Calculated properties

compound; space group; case; functional; remark; result; lab value
KFe2As2; I4/mmm; -; PET-OMat-S (machine-learned potential); -; V/N 20 Å³ per atom; -
tetragonal lanthanum dicarbide; I4/mmm; -; r2SCAN meta-GGA; doubtful: it includes the strain energy of another functional's geometry; E_form -0.4 eV/atom; formation enthalpy -17 kcal/mol (298 K)
GeSiO4; C2221; (110) slab, slab thickness = 10.2 Å; vdW-DF-cx; doubtful: a label or description may not fit the structure that was computed; CBM depth below vacuum 4.6 eV; -
B2NSb; P3m1; -; PET-OMAD-S (machine-learned potential); -; highest Γ-point phonon frequency of the simulation cell 967.5 cm^-1; -